Task: estimate the r²SCAN result for ScRu4Sn3 in I4/mmm.
Answer: total DOS at the Fermi energy calculated with SOC 0.18 per eV per atom

Task: estimate the r²SCAN result for SnPt₄Pd₃ in Pmma, #51.
Answer: total DOS at the Fermi energy calculated with SOC 0.89 per eV per atom